Calculated properties

Task: estimate the MACE-MPA-0+D3(BJ) (machine-learned potential) result for monoclinic HfPtS$_{4}$ [P2/m, no. 10] (+2% [100] uniaxial strain).
Answer: energy relative to the unstrained structure 1.266 meV atom⁻¹ and axial stress under uniaxial loading (tensile positive) 1.001 GPa

Task: estimate the r²SCAN result for tetragonal Sr$_{2}$PbTi$_{3}$O$_{9}$ [P4/mmm, no. 123] (biaxial ε$_{∥}$ = +0.5%, (001) plane).
Answer: energy relative to the unstrained structure 0.596 meV atom⁻¹ and average of the two in-plane principal stresses (tension taken as positive) 1.842 GPa

Task: estimate the SevenNet-0+D3(BJ) (machine-learned potential) result for tetragonal TaAs [I4$_{1}$md, no. 109] ((001)-plane biaxial strain: -2.25%, cell clamped out of plane).
Answer: energy relative to the unstrained structure 23.59 meV atom⁻¹ and average of the two in-plane principal stresses (tension taken as positive) -10.52 GPa

Q: What does MACE-MPA-0 (machine-learned potential) give for rhombohedral NiFe [R-3m, no. 166] (uniaxial [0001] strain of +1%, laterally clamped)?
A: The energy relative to the unstrained structure is 1.250 meV atom⁻¹ and the axial stress under uniaxial loading (tensile positive) is 3.465 GPa.